Simulation summary

compound & symmetry & method & D(E) averaged from about 0.2 eV below to about 0.2 eV above EF [states/eV per atom] & avg. Fermi velocity vF [10⁵ m/s] & spin polarization near EF [%] & largest local spin magnetic moment μ_spin [μB] \\
\hline
NdLuO2 & R-3m & rMS-RPBEl & 0.573 & 2.973 & 53.80 & 3.149 \\